DFT results

Crystal, Space group, Case, Functional, Remark, Result
orthorhombic K2HN3C3O3, Cmcm, "neutral hydrogen self-interstitial, 24-atom cell", PBEsol+SOC, -, net μ_spin per cell 1 Bohr magnetons; largest local spin magnetic moment μ_spin 0.269 Bohr magnetons; maximum absolute m_orb over all atomic sites 0.000 Bohr magnetons
EuHBr, P4/nmm, "Na substituting for Eu, 25% Na", r²SCAN+SOC, -, net μ_spin per cell 19.94 Bohr magnetons; largest local spin magnetic moment μ_spin 6.359 Bohr magnetons; maximum absolute m_orb over all atomic sites 0.547 Bohr magnetons
Hf4SnS3Se7, P3m1, "P substituting for Se (site 1 of 7), 14.3% P", rVV10, doubtful, net μ_spin per cell 0.098 Bohr magnetons; largest local spin magnetic moment μ_spin 0.036 Bohr magnetons
tetragonal K2Li2SeTe, P4mm, "antimony-for-tellurium substitution, 1 in 4", r²SCAN+D3(BJ), -, net μ_spin per cell 1 Bohr magnetons; largest local spin magnetic moment μ_spin 0.384 Bohr magnetons
BaP2O4H4, Ccce, "N substituting for O, 1 in 16", rVV10, -, net μ_spin per cell 1 Bohr magnetons; largest local spin magnetic moment μ_spin 0.520 Bohr magnetons
scheelite-type scandium vanadate, I41/a, "cadmium-for-vanadium substitution, 1 in 4", r2SCAN meta-GGA, -, net μ_spin per cell 1 Bohr magnetons; largest local spin magnetic moment μ_spin 0.719 Bohr magnetons
NaBaZrNbO6, F-43m, "neutral O interstitial, 30-atom cell", GGA-PBEsol, -, net μ_spin per cell 2 Bohr magnetons; largest local spin magnetic moment μ_spin 1.116 Bohr magnetons
LiCrP2O7, P21, "N substituting for O (site 1 of 7), 1 in 28", SOGGA, -, net μ_spin per cell 11 Bohr magnetons; largest local spin magnetic moment μ_spin 2.778 Bohr magnetons
triclinic AuSbS2, P-1, "neutral missing antimony atom, 32-atom cell", GGA-PBEsol, -, net μ_spin per cell 0.999 Bohr magnetons; largest local spin magnetic moment μ_spin 0.290 Bohr magnetons
trigonal CsK2ScP2O8, P-3m1, "calcium-for-potassium substitution, 1 in 4", HSE06 hybrid DFT, doubtful, net μ_spin per cell 1 Bohr magnetons
stannite Cu2CdSiTe4, -, "bromine-for-tellurium substitution, 1 in 16", GGA-PBEsol, -, net μ_spin per cell 0.989 Bohr magnetons; largest local spin magnetic moment μ_spin 0.238 Bohr magnetons
rhombohedral Ca4IrO6, R-3c, "cadmium-for-iridium substitution, 1 in 4", AK13, -, net μ_spin per cell 5 Bohr magnetons; largest local spin magnetic moment μ_spin 1.095 Bohr magnetons
orthorhombic Cu2ZnSnO4, Pmm2, "indium-for-copper substitution (site 1 of 2), 1 in 8", DFT-LDA, -, net μ_spin per cell 0.000 Bohr magnetons; largest local spin magnetic moment μ_spin 0.000 Bohr magnetons
B-Nb2O5, C2/c, "H substituting for O (next to 3 Nb), 1 in 20", GGA-PBEsol, "doubtful: the moment doesn't fit the electron count, so bands are partly filled on this k-mesh", net μ_spin per cell 0.853 Bohr magnetons; largest local spin magnetic moment μ_spin 0.120 Bohr magnetons
monoclinic Zn3S2Se, P21, "boron-for-zinc substitution (site 2 of 3), 1 in 12", DFT-LDA, doubtful, net μ_spin per cell 0.000 Bohr magnetons; largest local spin magnetic moment μ_spin 0.000 Bohr magnetons
CuNbO3, P-1, "Zn substituting for Cu, 1 in 6", r²SCAN+rVV10, -, net μ_spin per cell 1 Bohr magnetons; largest local spin magnetic moment μ_spin 0.229 Bohr magnetons
Sr3Ca3As4P2, P-62m, "neutral P vacancy, 36-atom cell", DSH, -, net μ_spin per cell 1 Bohr magnetons; largest local spin magnetic moment μ_spin 0.040 Bohr magnetons
Ga3Al5P8, R3m, "Pb substituting for Ga (site 1 of 3), 1 in 9", DFT-LDA, doubtful, net μ_spin per cell 0.232 Bohr magnetons; largest local spin magnetic moment μ_spin 0.044 Bohr magnetons
triclinic Mn2CuAs2O8, P-1, "neutral missing oxygen atom (site 4 of 4), 26-atom cell", r2SCAN meta-GGA, -, net μ_spin per cell 22 Bohr magnetons; largest local spin magnetic moment μ_spin 4.351 Bohr magnetons
monoclinic CuH6N2Br, C2/c, "germanium-for-nitrogen substitution, 1 in 12", optPBE-vdW, "doubtful: the moment doesn't fit the electron count, so bands are partly filled on this k-mesh", net μ_spin per cell 0.667 Bohr magnetons; largest local spin magnetic moment μ_spin 0.138 Bohr magnetons
monoclinic Si2CN4, Pc, "lithium-for-silicon substitution, 1 in 8", GGA-PBEsol, doubtful: it relaxed to a cell whose proportions differ from the given one's by over 8%, net μ_spin per cell 1.045 Bohr magnetons; largest local spin magnetic moment μ_spin 0.304 Bohr magnetons
rhombohedral Ba2AuO2Cl, R-3m, "neutral missing barium atom, 42-atom cell", r2SCAN meta-GGA, -, net μ_spin per cell 2 Bohr magnetons; largest local spin magnetic moment μ_spin 0.250 Bohr magnetons
rhombohedral MgCd3S2Se2, R3m, "silver-for-magnesium substitution, 1 in 4", r2SCAN meta-GGA, "doubtful: the moment doesn't fit the electron count, so bands are partly filled on this k-mesh", net μ_spin per cell 0.556 Bohr magnetons; largest local spin magnetic moment μ_spin 0.143 Bohr magnetons
monoclinic Al2B5N7, C2, "lead-for-aluminum substitution, 1 in 6", TM, -, net μ_spin per cell 1 Bohr magnetons; largest local spin magnetic moment μ_spin 0.168 Bohr magnetons